First-principles data

Calculations on LuIrGe (#62) (r2SCAN structure, axes b < a < c) with r²SCAN + Boltzmann transport with a constant relaxation time (remark: this method missed its lab check on Hall coefficients for a constant mean free path; the mean Hall coefficient's sign depends on the scattering that is assumed) yield an ordinary Hall coefficient R0 at 295 K in a weak field parallel to a (negative for electron-like carriers) of 9.83 ×10⁻¹⁰ m³/C, an ordinary Hall coefficient R0 at 295 K in a weak field parallel to b (negative for electron-like carriers) of 4.50 ×10⁻¹⁰ m³/C, a RH (ordinary, B → 0, B ∥ c, T = 295 K, negative if electron-like) of -4.24 ×10⁻¹⁰ m³/C and an ordinary RH at 295 K (low-field limit, directional average, negative if electron-like) of 3.37 ×10⁻¹⁰ m³/C.
Calculations on fluorite-type NiSi2 (r2SCAN structure) with r²SCAN + Boltzmann transport with a constant relaxation time (remark: this method missed its lab check on Hall coefficients for a constant mean free path; the mean Hall coefficient's sign depends on the scattering that is assumed) yield a weak-field ordinary Hall coefficient at 295 K of 3.51 ×10⁻¹⁰ m³/C.